Computed values

| Formula | Space group | System | Method | Result | experiment |
|---|---|---|---|---|---|
| 2H-MoSe2 | P63/mmc | In substituting for Mo, 12.5% In | r²SCAN+D3(BJ) | unit-cell parameter a 3.374 Å; length of lattice vector c 12.87 Å; average nearest-neighbor distance at the 6-coordinate dopant site 2.667 Å; volumetric strain based on volume per atom 3.320 % | - |
| trigonal Mo₂SSeTe₂ | P3m1 | substitutional Fe on the Mo site (next to 3 S and 3 Te), 1 out of 8 | rev-vdW-DF2 | unit-cell parameter a 3.387 Å; length of lattice vector c 13.20 Å; average nearest-neighbor distance at the 6-coordinate dopant site 2.513 Å; volumetric strain based on volume per atom -0.356 % | - |
| rhombohedral CdZnGe₂O₆ | R3 | - | GGA-PBEsol | unit-cell parameter a 5.071 Å; length of lattice vector c 14.39 Å | - |
| rock salt YSe | - | - | r²SCAN | unit-cell parameter a 5.759 Å | a = 5.71 Å (rock-salt) |
| orthorhombic CoNi₂Cu | Pmm2 | - | GGA-PBEsol | unit-cell parameter a 2.451 Å; length of lattice vector b 3.526 Å; length of lattice vector c 4.912 Å; mass density 9.382 g cm⁻³; ⟨d_NN⟩ 2.426 Å; minimum interatomic distance 2.410 Å | - |
| monoclinic Ca₂AuN | P2₁/m | substitutional C on the N site, 1 out of 8 | GGA-PBEsol | unit-cell parameter a 3.533 Å; length of lattice vector b 4.868 Å; length of lattice vector c 9.157 Å; average nearest-neighbor distance at the 6-coordinate dopant site 2.514 Å; volumetric strain based on volume per atom 1.056 % | - |
| Y₂C | - | film with its surfaces parallel to the (112̄0) planes, slab thickness of about 7 Å | GGA-PBE | unit-cell parameter a 6.234 Å; length of lattice vector b 6.469 Å; ⟨d_NN⟩ 2.291 Å; thickness d from the bottommost to the topmost atom 5.372 Å | - |
| 4H-SiC | P6₃mc | substitutional B on the C site (site 2 of 2), 1 out of 16 | GGA-PBEsol | unit-cell parameter a 3.092 Å; length of lattice vector c 10.18 Å; average nearest-neighbor distance at the 4-coordinate dopant site 1.948 Å; volumetric strain based on volume per atom 1.336 % | - |
| rhombohedral MgZnSn₂O₆ | R3 | substitutional In on the Sn site (site 2 of 2), 1 out of 8 | GGA-PBE | unit-cell parameter a 5.356 Å; length of lattice vector c 14.29 Å; average nearest-neighbor distance at the 6-coordinate dopant site 2.207 Å; volumetric strain based on volume per atom 0.150 % | - |
| D019 MoCo₃ | - | - | GGA-PBE | unit-cell parameter a 5.103 Å; length of lattice vector c 4.084 Å; mass density 9.835 g cm⁻³; ⟨d_NN⟩ 2.497 Å; minimum interatomic distance 2.483 Å | a = 5.13 Å (Ni3Sn type) |
| cubic Co₃NiSi₈ | Pm3̄m | substitutional Cu on the Co site, 1 out of 6 | GGA-PBEsol | unit-cell parameter a 5.342 Å; average nearest-neighbor distance at the 8-coordinate dopant site 2.378 Å; volumetric strain based on volume per atom 1.323 % | - |
| rhombohedral Mg₂Hg₂TeSe₃ | R3m | substitutional I on the Se site (site 2 of 3), 1 out of 12 | GGA-PBEsol | unit-cell parameter a 4.418 Å; length of lattice vector c 42.31 Å; average nearest-neighbor distance at the 4-coordinate dopant site 3.007 Å; volumetric strain based on volume per atom 2.533 % | - |
| monoclinic TeSe | C2 | substitutional I on the Te site (site 2 of 2), 1 out of 18 | GGA-PBE | unit-cell parameter a 13.62 Å; length of lattice vector b 4.347 Å; length of lattice vector c 8.025 Å; average nearest-neighbor distance at the 2-coordinate dopant site 3.132 Å; volumetric strain based on volume per atom 0.507 % | - |
| monoclinic NaBiTi₂O₆ | C2/m | - | GGA-PBE | unit-cell parameter a 10.91 Å; length of lattice vector b 5.461 Å; length of lattice vector c 5.697 Å; mass density 4.463 g cm⁻³; ⟨d_NN⟩ 1.953 Å; angle between the a and c axes of the conventional cell 111.8 deg | Na0.5Bi0.5TiO3 (alloy, rhombohedral perovskite, R3c): density = 6.01 g/cm³ (ceramic, X-ray density, powder XRD Rietveld) |
| rhombohedral BaGeF₆ | R3̄m | - | GGA-PBE | unit-cell parameter a 7.497 Å; length of lattice vector c 7.219 Å; mass density 4.592 g cm⁻³; ⟨d_NN⟩ 1.964 Å; minimum interatomic distance 1.835 Å | a = 7.3, c = 7.11 Å (BaSiF6 type), density = 4.56 g/cm³ |
| monoclinic InGaAl₂N₄ | Pm | - | GGA-PBEsol | unit-cell parameter a 5.241 Å; length of lattice vector b 3.220 Å; length of lattice vector c 5.610 Å | - |
| monoclinic Si₄C₃Ge | Cm | substitutional As on the C site (site 2 of 3), 16.7% As doping | GGA-PBE | unit-cell parameter a 12.90 Å; length of lattice vector b 3.242 Å; length of lattice vector c 6.070 Å; average nearest-neighbor distance at the 4-coordinate dopant site 2.411 Å; volumetric strain based on volume per atom 8.652 % | - |
| trigonal HfSeTe | P3m1 | - | PBE+D3(BJ) | unit-cell parameter a 3.793 Å; length of lattice vector c 6.364 Å; mass density 8.064 g cm⁻³; ⟨d_NN⟩ 2.734 Å; average interlayer distance d 6.364 Å | - |
| trigonal ScFeGe | P31m | substitutional Ru on the Fe site, 1 out of 9 | GGA-PBE | unit-cell parameter a 6.542 Å; length of lattice vector c 3.931 Å; average nearest-neighbor distance at the 6-coordinate dopant site 2.627 Å; volumetric strain based on volume per atom 0.766 % | - |
| InAl5Sb6 | P2 | Hg substituting for Al (site 3 of 3), 1 in 10 | GGA-PBEsol | unit-cell parameter a 6.221 Å; length of lattice vector b 6.217 Å; length of lattice vector c 9.927 Å; average nearest-neighbor distance at the 4-coordinate dopant site 2.773 Å; volumetric strain based on volume per atom 0.854 % | - |
| monoclinic ordered Si₀.₅Ge₀.₅ | Cm | substitutional As on the Ge site (next to 1 Ge and 3 Si), 1 out of 18 | r²SCAN | unit-cell parameter a 13.01 Å; length of lattice vector b 3.918 Å; length of lattice vector c 5.557 Å; average nearest-neighbor distance at the 4-coordinate dopant site 2.454 Å; volumetric strain based on volume per atom -0.166 % | - |
| rhombohedral K₂TaNbO₆ | R3m | - | GGA-PBE | unit-cell parameter a 5.715 Å; length of lattice vector c 14.04 Å | - |
| tetragonal LaIrGe | I4₁md | substitutional Cd on the Ir site, 1 out of 10 | r²SCAN | unit-cell parameter a 4.360 Å; length of lattice vector c 14.51 Å; average nearest-neighbor distance at the 3-coordinate dopant site 2.607 Å; volumetric strain based on volume per atom 1.208 % | - |
| tetragonal Si | I4₁/amd | substitutional In, biaxial ε_∥ = +1% on (001), doping level 1/54 | GGA-PBEsol | unit-cell parameter a 3.881 Å; length of lattice vector c 5.412 Å; average nearest-neighbor distance at the 4-coordinate dopant site 2.516 Å; volumetric strain based on volume per atom 0.396 % | - |